DFT results

compound & system & method & remark & result \\
\hline
o-ZrO$_2$ (Pca2_1) anion-doped with Se on 1.56% of the anion sublattice & no applied stress, Zr$_{32}$O$_{63}$Se supercell, polarization reversed uniformly by way of the tetragonal phase & LDA & not checked against measurements; the tetragonal structure is distorted & transition-state energy for polarization switching, relative to the initial polar state 56.3 meV per formula unit; relative energy of the reversed state (initial state = 0, dopants not redistributed) 0.0 meV per formula unit; P$_{sp}$ (half the switching charge along c) 58.8 μC/cm2 \\
HfO$_2$:(Al,Ta) in the polar Pca2₁ phase, on 6.25% and 6.25% of cation sites respectively & (001) film, 0% biaxial strain, Hf$_{28}$Al$_2$Ta$_2$O$_{64}$ SQS cell, homogeneous polarization switching via Pbcm with O crossing the cation planes & r²SCAN & not checked against measurements & transition-state energy for polarization switching, relative to the initial polar state 181.0 meV per formula unit; relative energy of the reversed state (initial state = 0, dopants not redistributed) 2.8 meV per formula unit; P$_{sp}$ (half the switching charge along c) 76.0 μC/cm2 \\
wurtzite-type AlN with beryllium substituted on 8.33% and zirconium on 8.33% of the cation sites & no applied stress, one quasirandom Al$_{40}$Be$_4$Zr$_4$N$_{48}$ supercell, single-domain homogeneous reversal by way of the h-BN-type structure & LDA & not checked against measurements & transition-state energy for polarization switching, relative to the initial polar state 144.0 meV per formula unit; relative energy of the reversed state (initial state = 0, dopants not redistributed) -5.5 meV per formula unit; P$_{sp}$ (half the switching charge along c) 126.9 μC/cm2 \\
orthorhombic Pca2_1 ZrO$_2$ with La and Sc on 3.12% and 3.12% of the cation sites and compensating V_O on 1.56% of the O sites & fully relaxed, one Zr$_{30}$LaScO$_{63}$ SQS, uniform shift-across (SA) switching path through Pbcm, O passing through the cation planes & LDA & not checked against measurements & transition-state energy for polarization switching, relative to the initial polar state 126.3 meV per formula unit; relative energy of the reversed state (initial state = 0, dopants not redistributed) -1.8 meV per formula unit; P$_{sp}$ (half the switching charge along c) 65.4 μC/cm2 \\
ZrO$_2$:(Y,V) in the polar Pca2₁ phase, on 3.12% and 3.12% of cation sites respectively & zero stress, single Zr$_{30}$YVO$_{64}$ SQS, homogeneous polarization switching via the tetragonal phase & PBEsol & not checked against measurements & transition-state energy for polarization switching, relative to the initial polar state 23.8 meV per formula unit; relative energy of the reversed state (initial state = 0, dopants not redistributed) -4.1 meV per formula unit; P$_{sp}$ (half the switching charge along c) 49.4 μC/cm2 \\
Hf$_{0.5}$Zr$_{0.5}$O$_2$ (polar orthorhombic, Pca2_1) with Sr on 3.12% of cation sites and O-site vacancies of which 1.56% of O sites are compensating and 1.56% uncompensated & fully relaxed, one Zr$_{16}$Hf$_{15}$SrO$_{62}$ SQS, uniform shift-across (SA) switching path through Pbcm, O passing through the cation planes & r²SCAN & not checked against measurements & transition-state energy for polarization switching, relative to the initial polar state 155.3 meV per formula unit; relative energy of the reversed state (initial state = 0, dopants not redistributed) 7.2 meV per formula unit; P$_{sp}$ (half the switching charge along c) 67.1 μC/cm2 \\
HfO$_2$:(Ca,Nb) in the polar Pca2₁ phase, on 3.12% and 6.25% of cation sites respectively & zero external stress, single Hf$_{29}$Nb$_2$CaO$_{64}$ SQS cell, lowest-lying free (unconstrained) switching path found, 32-f.u. cell & LDA & not checked against measurements & transition-state energy for polarization switching, relative to the initial polar state 55.4 meV per formula unit \\
cation–anion codoped Pca2₁ ZrO$_2$ (Sc on 3.12% of cation sites, H on 1.56% of anion sites) & fully relaxed, one Zr$_{31}$ScO$_{63}$H SQS, uniform shift-across (SA) switching path through Pbcm, O passing through the cation planes & r²SCAN & not checked against measurements & transition-state energy for polarization switching, relative to the initial polar state 138.5 meV per formula unit; relative energy of the reversed state (initial state = 0, dopants not redistributed) 0.0 meV per formula unit; P$_{sp}$ (half the switching charge along c) 67.2 μC/cm2 \\
polar orthorhombic (Pca21) HfO2 with N on 3.12% of the anion sites and F on 3.12% of the anion sites & stress-free, Hf32O60N2F2 cell, uniform polarization reversal with the polar and spacer layers swapping roles & r²SCAN & not checked against measurements; another path to the same state is lower & transition-state energy for polarization switching, relative to the initial polar state 85.2 meV per formula unit \\
HfO$_2$ (polar orthorhombic Pca2₁) doped with Y on 12.5% of the cation sublattice and charge-balanced by vacancies on 3.12% of O sites & (001) layer under equibiaxial strain of +2%, one Hf$_{28}$Y$_4$O$_{62}$ special quasi-random cell, domain-wall-free switching with interchange of spacer and polar sublayers & PBEsol & not checked against measurements & transition-state energy for polarization switching, relative to the initial polar state 41.3 meV per formula unit; relative energy of the reversed state (initial state = 0, dopants not redistributed) 29.1 meV per formula unit; P$_{sp}$ (half the switching charge along c) 38.8 μC/cm2 \\
wurtzite-type GaN with magnesium substituted on 25% and germanium on 25% of the cation sites & no applied stress, one quasirandom Ga$_{24}$Mg$_{12}$Ge$_{12}$N$_{48}$ supercell, single-domain homogeneous reversal by way of the h-BN-type structure & LDA & not checked against measurements & transition-state energy for polarization switching, relative to the initial polar state 359.1 meV per formula unit; relative energy of the reversed state (initial state = 0, dopants not redistributed) 15.0 meV per formula unit; P$_{sp}$ (half the switching charge along c) 132.1 μC/cm2 \\
wurtzite Al$_{0.75}$Sc$_{0.25}$N with 2.08% of the anions replaced by As & zero external stress, single Al$_{36}$Sc$_{12}$N$_{47}$As SQS cell, lowest-lying free (unconstrained) switching path found, 48-f.u. cell & r²SCAN & not checked against measurements & transition-state energy for polarization switching, relative to the initial polar state 65.6 meV per formula unit \\